Calculated properties

With r2SCAN meta-GGA, we obtain for Zr2TiAuN (P4/mmm) (on the lattice of Zr2VAuN) a magnetic moment of 0.2 μB/atom.

Calculations on Ca2GaSbO6 (C2/m) with HSE06 hybrid DFT yield a lowest optical phonon at the zone centre (negative if imaginary) of 87.52 cm⁻¹.

Calculations on Al4InSb3As2 (R3m) with HISS+SOC yield a calculated smallest direct gap of 1.165 eV.

Calculations on ZrSc2O (P6_3/mmc) with r2SCAN meta-GGA yield a density of states within about 0.2 eV of the Fermi level of 0.784 states/eV per atom.

With WC, we obtain for InTi2S (R3m) a density of states within about 0.2 eV of the Fermi level of 0.820 states/eV per atom and a mean Fermi velocity of 2.522 10⁵ m/s.

Calculations on AlB2As3 (I-4m2) (at 10 gigapascals) with r2SCAN meta-GGA yield a lattice constant a of 3.464 Å, a lattice constant c of 15.32 Å, a density of 4.937 g/cm³, a mean distance to the nearest neighbour of 2.113 Å, a shortest distance from Al to its first shell of neighbours of 2.331 Å and a longest distance from Al to its first shell of neighbours of 2.331 Å.

Calculations on LaLi3Sb2 (P-3m1) with GGA-PBEsol (remark: without LO-TO splitting) yield a highest zone-center phonon of 379 cm-1.

Calculations on Pt2VS3Se3 (P3m1) with r²SCAN+rVV10 yield a density of states within about 0.2 eV of the Fermi level of 0.285 states/eV per atom, a spin polarisation near the Fermi level of 62.45 % and a largest spin moment on one atom of 1.475 μB.

With GGA-PBEsol, we obtain for CuNb (Cmcm) a density of states within about 0.2 eV of the Fermi level of 0.682 states/eV per atom, a shear modulus (Hill average) of 46.81 GPa, a Young's modulus (Hill average) of 129.3 GPa, a Drude plasma energy (mean over directions) of 5.456 eV, a resistivity times mean free path, ρλ (mean over directions) of 8.725 10⁻¹⁶ Ω m² and a Poisson's ratio (Hill average) of 0.381.

With r2SCAN meta-GGA, we obtain for lithium nickel oxide (P2_1/c) a mean distance from Li to its 6 nearest neighbours of 2.108 Å.

Calculations on GeTiO4 (Cc) with GGA-PBEsol yield a volume of 21 Å³/atom.

With N12-SX, we obtain for TaWSe2Te2 (P3m1) a density of states within about 0.2 eV of the Fermi level of 0.336 states/eV per atom.

With MACE-MPA-0 (machine-learned potential), we obtain for SrBaTe2 (R-3m) (+3% axial strain in the [11-20] direction) a volume of 42 Å³/atom.

With r2SCAN meta-GGA, we obtain for stannite ZnCu2GeTe4 (under uniaxial strain of -4.5% in the [110] direction, other dimensions fixed) (remark: without LO-TO splitting) a highest zone-center phonon of 236 cm-1.

Calculations on Mn3Cd2SSe4 (R3m) with GGA-PBEsol (remark: not the ground state) yield a formation energy of -0.4 eV/atom.

With LAK, we obtain for Sc6Sn2C (Fm-3m) a density of states within about 0.2 eV of the Fermi level of 1.078 states/eV per atom.